Calculated properties

## amorphous In-Ga-Zn oxide (In:Ga:Zn = 4:2:3), Ga atom (neighbours O at 1.91, 1.93, 1.98, 2.00 and 2.13 Å; H at 1.73 Å; nearest metal Ga at 2.72 Å; 1.73 Å from the defect) at an O vacancy with one H 2.8 Å away (charge -1; as H on metal; the missing O was bonded to 3 In; the metals nearest to the vacant site are In at 1.9 Å, In at 2.0 Å, In at 2.5 Å, In at 3.1 Å and In at 3.2 Å)
HSE06 on r2SCAN geometries results
remark: such values missed their lab check; a learned potential made the glass; metals trap two of the electrons, and in HSE06 such forms are almost never as stable as charge +1
⁷¹Ga C_Q: -15.9 MHz
asymmetry parameter of the nuclear quadrupole interaction: 0.35

## polar Pca2₁ phase of Hf$_{0.5}$Zr$_{0.5}$O$_2$ with 6.25 cat.% La and H on 3.12% of anion sites, fully relaxed, single Hf$_{15}$Zr$_{15}$La$_2$O$_{62}$H$_2$ SQS
hybrid DFT (HSE06) results
remark: not checked against measurements
calculated E$_g$ (counting any defect levels): 5.6 eV

## zinc blende GaP [F$\bar{4}$3m, #216], Ga$_{P}$ defect, charge 0, spin 1, about C3v symmetry, nucleus: Ga with 1 Ga at 2.35 Å and 3 P at 2.36 to 2.37 Å, 2.35 Å from the atom with the most spin
PBEsol on HSE06 geometries results
remark: the ground state is unsure
Voronoi atomic spin population ρ: 0.008 electrons

## α-cristobalite SiO$_2$(101) surface with 4.9 single silanol groups per nm², band of the O-H stretch of weakly hydrogen-bonded OH bonded to Si (the higher in wavenumber of 2 such; 4 modes per cell), slab model with a cell area of 1.6 nm²
rev-vdW-DF2 results
⟨d⟩ of the stretching bonds: 0.976 Å

## C on O's site with added H near the interface of amorphous HfO2 on amorphous InGa3Zn2O8, 1.9 Å into the amorphous InGa3Zn2O8 from interface 1
hybrid DFT (HSE06) results
remark: one site in one model; a metastable level; the glass itself may hold the carrier; the passivant doesn't stay bonded at the defect; includes a wider rearrangement of the stack; a lower state of another sort isn't counted; its depth differs with its charge; this method missed its lab check
thermodynamic transition level ε(+4/+3) relative to the valence band maximum of amorphous InGa$_3$Zn$_2$O$_8$: 2.05 eV

## Ge•(Si₂Ge) dangling bond near the relaxed Si$_{0.5}$Ge$_{0.5}$(001)/SiO$_2$ boundary, 1.4 Å into the Si0.5Ge0.5 from interface 1, total charge 0, reaction: Ge• + HF → Ge-F + H
RPBE results
remark: one path at one site in one model; the released atom ends up bonded, not free; not checked against measurements
E$_a$ (forward): 1.53 eV
reverse barrier: 0.93 eV
energy difference between final and initial states, E$_f$ − E$_i$: 0.61 eV

## clean Si(001)-(2×1) apart from the reaction site, reaction Ge2H5* → GeH2* + GeH3* (decomposition of an adsorbed fragment; the group's GeH3 moves to a surface Si atom that is bonded to its site, and its Ge atom bonds to a surface Si atom that is bonded to its site) at neighbouring atoms of two dimers in one row (Si-Ge2H5 and Si-H), 2.36 nm² simulation cell
RPBE//r2SCAN+rVV10 results
remark: not checked against measurements; a state with two lone dangling bonds may have a lower, spin-polarized form; other bonds change too; the reference surface relaxed to a lower form
energy of reaction: 0.25 eV

## gas-phase dissociative electron attachment e⁻ + RhCp(vtms) → RhCp⁻ + SiMe3(vinyl), vtms: vinyltrimethylsilane
B2GP-PLYP-D3(BJ)//ωB97X-D3(BJ) results
remark: not checked against measurements
0 K thermochemical limit for the reaction: 2.07 eV

## reaction Ni(EtCp)2* → Ni(EtCp)* + (EtCp)* on Ni/Si-terminated NiSi(111) precovered with 3.9 I per nm², periodic surface cell of 1.54 square nanometres
harmonic transition-state theory on rev-vdW-DF2 results
remark: this method missed its lab check on clean surfaces' barriers; the barrier may be too high, as the path starts above the reactants' lowest state; may be too fast, as any rise to the separated fragments isn't counted
log10 of the forward rate constant in s⁻¹ at 200 °C: -2.5
log10 of the forward rate constant in s⁻¹ at 300 °C: 0.1
log10 of the forward rate constant in s⁻¹ at 400 °C: 2.0

## gallium zinc oxide (amorphous, 1 Ga per 1 Zn), Zn atom (with a share of the trapped electrons; neighbours O at 1.95, 1.96 and 2.50 Å; nearest metal Ga at 2.34 Å; 2.27 Å from the defect) at interstitial H (charge -1; as a hydroxyl; nearest metals Zn at 2.2 Å, Zn at 2.3 Å, Zn at 2.4 Å, Zn at 2.5 Å and Zn at 2.8 Å)
HSE06 on r2SCAN geometries results
remark: such values missed their lab check; a learned potential made the glass; metals trap two of the electrons; includes a lasting rearrangement of the glass
⁶⁷Zn quadrupolar coupling constant C_Q: 44.2 MHz
asymmetry parameter of the nuclear quadrupole interaction: 0.52

## ordered Hf$_{0.5}$Zr$_{0.5}$O$_2$ [P$\bar{1}$, #2], Ag$_{i}$ defect, alloy with ordered site occupancies
hybrid DFT (HSE06) results
remark: a further charge may be stable; a lower state may be missing; the carriers may be the host's own; a charge may not be stable; this method missed its lab check
lower limit of the stable charge states: -1 e

## AlTa$_2$C [P6$_3$/mmc, #194], Fe$_{C}$ defect
optB86b-vdW on r2SCAN geometries results
remark: not checked against measurements
solution energy of Fe relative to bulk Fe and diamond: 5.23 eV

## Co [Fm-3m], interstitial Ar, ferromagnetic, under 1 bar of Ar, if no compound forms
r2SCAN on rescaled RPBE geometries results
remark: not checked against measurements; the small cell strains the interstitial, raising its energy; this functional tends to overestimate metals' moments
log10 of the argon solubility (atoms per host atom) at 100 °C: -161.6
log10 of the argon solubility (atoms per host atom) at 400 °C: -92.7
log10 of the argon solubility (atoms per host atom) at 800 °C: -60.7

## ZrSiO$_4$ [I4$_1$/amd, #141], La$_{Zr}$–Y$_{Zr}$ center, charge 0, spin 1, about C1 symmetry, nucleus: La with 8 O at 2.30 to 2.48 Å, part of the defect, 4.85 Å from the atom with the most spin
DD-PBE0 on HSE06 geometries results
remark: the defect's images may have set the spin's place
Voronoi atomic spin population ρ: 0.015 electrons

## [Cd(CH$_2$N$_5$)$_2$(H$_2$O)$_4$] dissolved in water, octahedral, singlet, ligand bound by 2 ring N; ligand, in any protonation state: 5-aminotetrazolate
ωB97M-V/SMD//B3LYP-D4 with 12 explicit outer waters results
intrinsic atomic orbital charge summed over the explicit outer waters: -0.15 e

## zinc blende ZnO with Ga on 8.33% of the cation sites and compensating vacancies on 4.17% of the cation sites, stress-free, one quasi-random Zn42Ga4O48 cell
r2SCAN+rVV10 results
remark: not checked against measurements
energy referenced to the wurtzite polymorph: 21.8 meV per formula unit

## AlOs [Pm$\bar{3}$m, #221], vacancy-mediated Rh diffusion, occupying the Os lattice site, associated with a missing Os atom
PBEsol on r2SCAN geometries results
remark: not checked against measurements; activation energies built on it missed their lab check
E$_m$ (3D): 3.10 eV
highest transition-state energy among the impurity hops, referenced to the ground-state impurity–vacancy complex: 2.57 eV

## alpha-Al2O3 [R-3c], interstitial Mo, net spin 2 μB at charge +2 and 1 μB at charge +1
hybrid DFT (HSE06) results
remark: from an extrapolated curve; such barriers missed their lab check, and real ones can be far lower
classical thermal barrier for electron capture from the 1D configuration-coordinate model, starting charge state +2: 0.84 eV

## decomposition of surface-bound CH$_3$CH$_2$CH$_2$C to surface-bound CH$_3$CH$_2$CHC and hydrogen adatom on Rh(100)
harmonic transition-state theory on rev-vdW-DF2 results
remark: this method missed its lab check on barriers
log10 of the forward rate constant in s⁻¹ at 200 °C: 8.1
log10 of the forward rate constant in s⁻¹ at 300 °C: 9.0
log10 of the forward rate constant in s⁻¹ at 400 °C: 9.7
log₁₀(k_−1/s⁻¹), reverse step, per site with θ = 1 for each reacting adsorbate, T = 300 °C: 7.7

## the gas-phase reaction MoH2Cp2 + cyclo[NHSiH2NHSiH2] → MoH(cyclo[NSiH2NHSiH2])Cp2 + H2, second reactant: a molecular model of a silazane ring of two Si; surface modeled: silicon nitride
ωB97M-V//ωB97X-D3(BJ) results
quantum tunnelling correction factor at 100 °C from the Eckart model for the highest transition state: 2.7
quantum tunnelling correction factor at 200 °C from the Eckart model for the highest transition state: 1.8
quantum tunnelling correction factor at 300 °C from the Eckart model for the highest transition state: 1.5
quantum tunnelling correction factor at 400 °C from the Eckart model for the highest transition state: 1.3

## the gas-phase dissociative ionization e⁻ + ScEt2(NH2) → ScEt(NH2) + C2H5⁺ + 2 e⁻
CCSD(T)//ωB97X-D3(BJ) results
remark: not checked against measurements
0 K thermochemical limit for the reaction: 11.07 eV

## pristine TiN(100), one impact of a neutral 35 eV Ar atom, perpendicular impact 0.1 Å from the topmost atom (N), trajectory 0.10 Å from N at the top and 0.10 Å from Ti at −2.2 Å relative to the top, substrate T = 0 K, depth referenced to the highest host atom, negative values above it
r2SCAN molecular dynamics results
remark: one trajectory, not a mean
total kinetic energy of the slab atoms after 188 fs: 8.89 eV
total kinetic energy of the slab atoms after 229.8 fs: 9.43 eV

## IrO$_2$ [P4$_2$/mnm, #136], interstitial Si (Si$_{i}$) diffusion
optB86b-vdW on r2SCAN geometries results
remark: not checked against measurements
migration energy along [001]: 0.96 eV
E$_m$ (3D): 1.23 eV
dissolution energy of Si at the rate-limiting saddle point (reference: bulk silicon): 1.88 eV

## pristine (110) facet of W, ordered monolayer of the carboxylic acid C7H5F9O2 (R-COOH → RCOO* + ½ H2, R = 1H,1H,2H,2H-perfluorohexyl), areal density 3.54 nm⁻², 1-molecule supercell
rev-vdW-DF2 results
remark: this kind of calculation missed its lab check; a carboxylate has bent over, and binds through its carbon too
height of the monolayer's topmost atom above that of the uncoated surface, excluding hydrogen atoms: 9.3 Å

## near-interface oxygen interstitial in Al$_2$O$_3$/4H-SiC(0001), 5.0 Å deep on the 4H-SiC side of interface 2, C-face 4H-SiC(000$\bar{1}$)/Al$_2$O$_3$, 1 C + 2 Si bonds at q = +2, 3 Si bonds at q = -2
TASK results
remark: one site in one model; shallow levels aren't counted; involves a charge that breaks a bond of the interface's own
thermodynamically stable charge state with E$_F$ at the 4H-SiC valence band maximum: 0.00 e
stable charge state at the CBM of 4H-SiC: -2 e

## cubic AlSb, W$_{Al}$ defect, net charge: +1, number of unpaired electrons: 2
DFT (r2SCAN) results
shortest W–Sb distance around W (×4): 2.67 Å
W–Sb bond-stretching force constant (4 nearest Sb neighbours): 8.0 eV/Å²

## gaseous AlMe2(hmds), name: (bis(trimethylsilyl)amido)dimethylaluminium
B2GP-PLYP-D3(BJ)//ωB97X-D3(BJ) results
IP_vert: 8.48 eV

## 1,3-CHD/Ir(100), 1.19 nm² cell, chd: 1,3-cyclohexadiene
rev-vdW-DF2 results
remark: at best metastable in rev-vdW-DF2; a forced packing, past saturation
φ (coverage 4.2 nm⁻²): 3.92 eV
average Bader charge per adsorbate at a coverage of 4.2 nm⁻²: -0.19 e
φ (coverage 5.0 nm⁻²): 3.72 eV
average Bader charge per adsorbate at a coverage of 5.0 nm⁻²: -0.23 e

## amorphous In-Ga-Zn oxide (In:Ga:Zn = 2:1:1), O atom (bonded to 1 In, 1 Ga and 1 Zn; 3.45 Å from the defect) at interstitial H (charge -1; as a hydroxyl; nearest metals Zn at 2.6 Å, In at 2.7 Å, In at 3.0 Å, In at 3.1 Å and In at 3.1 Å)
DFT (r2SCAN) results
remark: such values missed their lab check; a learned potential made the glass; metals trap two of the electrons, and in HSE06 such forms are almost never as stable as charge +1; includes a lasting rearrangement of the glass
C_Q (e²qQ/h) of ¹⁷O: 5.41 MHz
asymmetry parameter of the nuclear quadrupole interaction: 0.40

## non-crystalline In–Ga–Zn oxide with [In]:[Ga]:[Zn] = 10:1:1, In atom (bonded to 5 O and 1 H; to 5 O without the defect; 2.20 Å from the defect) at interstitial H (charge -1; as H on metal; nearest metals In at 1.9 Å, In at 2.2 Å, Ga at 2.9 Å, Zn at 2.9 Å and In at 3.1 Å)
DFT (r2SCAN) results
remark: such values missed their lab check, which had only other elements; a learned potential made the glass; usually not the lowest form at this charge
C_Q (e²qQ/h) of ¹¹⁵In: -185 MHz
asymmetry parameter of the nuclear quadrupole interaction: 0.64

## near-interface V_C at the polar faces of 4H-SiC under nitrided SiO$_2$, 0.8 Å into the 4H-SiC from interface 2, the C face, (000-1), of 4H-SiC against nitrided SiO2, at a site bonded to 1 O + 3 Si
TASK results
remark: one site in one model; shallow levels aren't counted; the defect moves or rebonds away from this site
thermodynamically stable charge state with E$_F$ at the 4H-SiC valence band maximum: 2 e
stable charge state at the CBM of 4H-SiC: 0.00 e

## β-Si3N4 [P63/m], vacancy of N next to interstitial H, on the N site with 3 Si neighbours at a mean 1.74 Å, net spin 0 μB at charge -2 and 1 μB at charge -3
DFT (r2SCAN) results
remark: this method missed its lab check
(−2/−3) CTL above the VBM: 4.94 eV
(−2/−3) CTL below the CBM: 0.05 eV